Calculated properties

Compound, System, Functional, Remark, Quadrupole coupling C_Q of ¹⁷O [MHz]
a-InGaZnO4 (cooling rate 3 K/ps), "O atom (bonded to 2 In and 1 Ga; 3.69 Å from the defect) at interstitial H (charge +1; as a hydroxyl; nearest metals Zn at 2.4 Å, Zn at 2.4 Å, In at 2.6 Å, Zn at 2.7 Å and In at 2.9 Å)", HSE06 on r2SCAN geometries, such values missed their lab check; a learned potential made the glass, 4.06